r²SCAN+rVV10 predicts that MoCl5 adsorbed on bare TiC(100) surface (lateral cell area: 1.21 nm²) has a closest approach of the molecule's Mo to any surface C atom of 2.03 Å, a closest approach of the molecule's Cl to any surface Ti atom of 2.45 Å, a relative lengthening of the molecule's most elongated Mo-Cl bond upon adsorption of 8 % and a Bader charge of the adsorbate of -0.96 e.